First-principles data

rutile TiO2 ((001) film at +3% biaxial strain, space group I-4, the ideal rutile cell's axes a ≤ b, single domain at 0 K and fixed strain) was studied in r2SCAN+rVV10 with its own Born charges and ε∞ (remark: this method missed its lab check; undoped rutile TiO2 comes out much too soft), where its static permittivity along a equals 107, its static permittivity along b equals 107 and its static permittivity along c equals 187. Within DFT-LDA, the perovskite polymorph of AgNbO3 (P21/c, fully optimized at zero pressure, pseudocubic axes ordered a ≤ b ≤ c, single-domain fixed-cell response at 0 K) (remark: the same calculation in r2SCAN+rVV10 missed its lab check) is found to have a static permittivity along a of 81.1, a static permittivity along b of 81.1 and a static permittivity along c of 41.9. RP-phase Ba2SnO4 (stress-free, space group I4/mmm, the ideal Ruddlesden-Popper cell's axes a ≤ b, single domain at 0 K and fixed strain) was studied in DFT-LDA, where its static permittivity along a equals 21.0, its static permittivity along b equals 21.0 and its static permittivity along c equals 13.5. Within r2SCAN+rVV10 with PBEsol's Born charges and ε∞, the perovskite polymorph of CdHfO3 (R3c, fully optimized at zero pressure, pseudocubic axes ordered a ≤ b ≤ c, single-domain fixed-cell response at 0 K) (remark: not checked against measurements) is found to have a static permittivity along a of 24.4, a static permittivity along b of 24.4 and a static permittivity along c of 24.4.